DFT results

| Formula | Symmetry | Theory | Result |
|---|---|---|---|
| LiMnF3 | R3c | r2SCAN | density 3.62 g/cm³; energy above competing phases 16 meV/atom; cohesive energy 4.48 eV/atom |
| LaMo6Se6S2 | R-3 | PBE | formation energy -0.83 eV/atom |